{"compound": "Zr5Hg3 (301) surface", "space_group": "I4/mcm, tetragonal", "method": "r²SCAN", "surface energy [J m-2]": 1.6}
{"compound": "Hf3Ni4As4", "space_group": "Pm, monoclinic", "method": "r²SCAN", "shear elastic modulus [GPa]": 70, "elastic modulus (E) [GPa]": 183}
{"compound": "Hf3Pd2PtGa3", "space_group": "P-6, hexagonal", "method": "r²SCAN", "degree of elongation of the equilibrium particle shape": 1, "flatness of the Wulff construction": 1.07, "weighted surface energy γ̄ (Wulff shape) [J m-2]": 1.80, "nanoparticle formation energy (size 5 nm) [eV per atom]": -0.617, "equilibrium morphology sphericity": 0.96}
{"compound": "orthorhombic GdTiO3", "method": "r²SCAN", "formation energy per atom [eV per atom]": -3.5}